crystal; space group; case; method; remark; result
molybdenum phosphide (MoP); P6̄m2; gallium diffusing by the vacancy mechanism, on Mo's site, paired with a vacancy of Mo; RPBE on r2SCAN geometries; "the same calculation in r2SCAN missed its lab check; a structure wasn't relaxed in its final electronic state"; Ea for diffusion at constant cv 3.10 eV
H-terminated 4H-SiC(0001) (one H per surface Si atom); -; "etch step (*C)2Si(OH)2 + H2O(g) → (*C)Si(OH)3 + *CH (H2O breaking the Si-C back bond; once the site has reacted with 1 H2O), 0.98 nm² cell"; r2SCAN+rVV10; on the hexagonally stacked one of this polytype's two terraces; shift in the cell's outward dipole moment in the adsorbed-product state, referenced to the surface before the step 0.13 e Å
CH₃C(CH₂)N adsorbed on Al/Cu-terminated θ-CuAl₂ (101) slab; -; -; rev-vdW-DF2; -; "Bader charge on the adsorbate (net) -1.65 e; adsorbate-induced work function change, one adsorbate per 1.41 nm² -0.48 eV; maximum harmonic vibrational wavenumber of the adsorbate 3029 1/cm"
Y/h-BN free-standing monolayer with a pentagon-heptagon grain boundary, tilt angle 21.8°, homoelemental N-N bonds (one Y atom); -; -; r2SCAN+rVV10; "not checked against measurements; the highest hop lies on one face, not in the crossing"; through-sheet diffusion barrier from the deepest site 3.43 eV
corundum (alumina); -; fluorine substituting for oxygen next to fluorine substituting for oxygen, charge +1, spin 1/2, about C2 symmetry, nucleus: O with 4 Al at 1.80 to 1.99 Å, 1.8 Å from the atom with the most spin, mean of 2 alike, the higher in isotropic coupling's size of 2 such; r2SCAN on HSE06 geometries; "this charge is never the stable one; in a test radical the isotropic part was over 25% off the all-electron value"; "isotropic hyperfine interaction with the oxygen-17 nucleus -12.0 MHz; A_dip(¹⁷O) (A∥ = A_iso + 2A_dip) -1.08 MHz"
non-crystalline In–Ga–Zn oxide with [In]:[Ga]:[Zn] = 1:2:1; -; "O atom (bonded to 2 Ga and 1 Zn; 3.71 Å from the defect) at interstitial H (charge +1; as a hydroxyl; nearest metals Ga at 2.3 Å, Ga at 2.6 Å, In at 2.7 Å, Ga at 2.8 Å and In at 3.0 Å)"; DFT (r2SCAN); "such values missed their lab check; a learned potential made the glass"; "¹⁷O NMR quadrupolar coupling parameter C_Q 5.34 MHz; quadrupolar asymmetry 0.81"
B at the Σ17 (410)[001] symmetric tilt CSL boundary in fcc Cu; -; interstitial, 1.26 solute atoms per nm²; r2SCAN + Landauer transport; "this method missed its lab check on pure metals' clean boundaries; may not be converged"; "excess specific resistance relative to the clean boundary 0.033 fΩ m²; resistance–area product (RA) 0.162 fΩ m²; R̄ 15.6 %; G/A (Landauer) 0.9594 ×10¹⁵ S/m²"
monoclinic (P21/c) ZrO₂ with Se on 3.12% of the anion sites; -; stress-free, Zr32O62Se2 cell; DFT (r2SCAN); not checked against measurements; "pseudocubic short-axis length 5.181 Å; pseudocubic lattice parameter bpc, with apc ≤ bpc ≤ cpc 5.286 Å; longest pseudocubic axis 5.302 Å"